Simulation summary

Q: What does DFT-HSE06 give for an O vacancy with added NH near the interface of amorphous HfO2 on amorphous In2O3 (in the amorphous In2O3, 0.6 Å away from interface 1) (remark: one site in one model; shallow levels aren't counted; the passivant doesn't stay bonded at the defect; includes a wider rearrangement of the stack)?
A: The energetically favored charge state with the Fermi level at the top of the valence band of amorphous In2O3 is 4 e and the equilibrium charge state at EF = EC in a-In2O3 is 0.00 e.